{"formula": "AuCo2Si4", "sg": "#166", "case": "Cd atom occupying an Au lattice site, 1 out of 4", "xc": "vdW-DF-C09", "remark": "doubtful: it includes the strain energy of another functional's geometry", "substitutional energy [eV]": 0.27}
{"formula": "A15 PtMo3", "sg": "#223", "case": "W atom occupying a Mo lattice site, 1 out of 24", "xc": "PET-OMat-S (machine-learned potential)", "substitutional energy [eV]": 0.18}
{"formula": "ZrPdNiSn", "sg": "F-43m", "case": "Hf substituting for Zr, 1 in 8", "xc": "DFT-HSE06", "remark": "doubtful: it includes the strain energy of another functional's geometry", "substitutional energy [eV]": 0.14}
{"formula": "Mo2C", "sg": "P-31m", "case": "Ag substituting for Mo, 1 in 18", "xc": "DFT-PBEsol", "substitutional energy [eV]": 2.51}